With r²SCAN+rVV10 with HSE06 band edges, we obtain for a magnesium hydroxide/tungsten disulfide heterobilayer (remark: this method failed a lab check: barrier for holes) a valence band lineup (bottom layer measured from the top layer) of -0.182 eV.
With r²SCAN+rVV10 with HSE06 band edges, we obtain for the zircon-type zirconium silicate (110)/tetragonal Ca4Sb2O(001) heterojunction a valence band lineup (film measured from the substrate) of -4.92 eV and a conduction band lineup (film measured from the substrate) of 0.206 eV.
With r²SCAN+rVV10, we obtain for Fm-3m BaO(100) on P21/c Bi2O3(10-1) a work of separation per unit area of 0.658 J/m^2, a shortest nearest-neighbour distance across the interface of 2.21 Å and a potential step due to the interface dipole of -1.22 eV.
Calculations on cubic zinc gallate (110) contacted by hexagonal molybdenum monocarbide (10-10) with r²SCAN+rVV10 with HSE06 band edges (remark: this method failed a lab check: a barrier's change between two metals on one substrate) yield an n-type SBH of 0.928 eV and a p-type SBH of 3.49 eV.
With r²SCAN+rVV10 with HSE06 band edges, we obtain for chalcopyrite magnesium germanium phosphide (110) contacted by tetragonal TaMoN(001) (remark: this method failed a lab check: a barrier's change between two metals on one substrate) an n-type SBH of 1.48 eV and a p-type SBH of 0.610 eV.
Calculations on Pnma SrNbO3(010) on Pm-3m UO3(100) with r²SCAN+rVV10 with HSE06 band edges (remark: this method failed a lab check: a barrier's change between two metals on one substrate) yield an n-type SBH of 0.332 eV and a p-type SBH of 2.01 eV.
Calculations on Zn(C3H2O2N3)(HCO2) (Pca2_1) with r2SCAN meta-GGA yield a modulus of rigidity (G) of 5 GPa and an E-modulus of 14 GPa.
Calculations on In on ZnSe(110) with r2SCAN meta-GGA yield a γ_int of -0.0869 J/m^2.